CuFe$_{2}$S$_{6}$ (P2$_{1}$2$_{1}$2, no. 18) / r2SCAN+rVV10 / magnetization M: 0.00 μB/atom
SrTh$_{3}$Au$_{2}$ (P4/mmm, no. 123), (110) surface plane / r2SCAN / surface energy σ: 1.00 J/m²